Simulation summary

monoclinic ScPdLaS3 (space group P2_1/m)
functional: r²SCAN
elastic constant (C46): 1.6 GPa

C14H12Cl6Si2 (space group P-1)
functional: r2SCAN+rVV10
bulk over shear modulus: 2.21
longitudinal sound speed: 3.13 km/s
transverse sound speed: 1.66 km/s
mean sound speed: 1.86 km/s
Debye temperature: 235 K
minimum lattice thermal conductivity: 0.65 W/(m K)

tetragonal Ga2RuCo (space group P4/mmm)
functional: r²SCAN
states at the Fermi level per eV per atom of its element (Co 3d): 0.49
states at the Fermi level per eV per atom of its element (Ru 4d): 0.88
states at the Fermi level per eV per atom of its element (Ga 4s): 0.009
states at the Fermi level per eV per atom of its element (Ga 4p): 0.12

Ag2Au6Sn (space group C2/m)
functional: r²SCAN
electrons per atom (filled shells, Sn 5p): 2.9
band centre from the Fermi level (filled shells, Sn 5p): -4.10 eV